| formula | symmetry | functional | formation energy [eV/atom] |
|---|---|---|---|
| Li4CdGeO4 | C2/m | PBEsol | -1.40 |